Computed values

Formula & Case & Functional & In-F distance (bond that the reaction forms) [Å] & In-F Mayer bond order (bond that the reaction forms) \\
\hline
transition structure for formation of WO(CH3)F3 and In(CH3)2F via gas-phase ligand exchange of WOF4 with In(CH3)3 & singlet pathway, elementary step 2 of 2 & ωB97X-D3(BJ) & 2.01 & 0.64 \\